DFT results

ordered Cs0.5Rb0.5InO2 (space group #82); LDA; volume per atom: 19.2 A^3/atom
CaZnGa2 (space group R-3m); LDA; volume per atom: 19.3 A^3/atom
Pb4CdS3Se2 (space group I4mm); MACE-MPA-0 (machine-learned potential); volume per atom: 27.2 A^3/atom
zinc orthostannate (space group #121); HSE06; volume per atom: 14.6 A^3/atom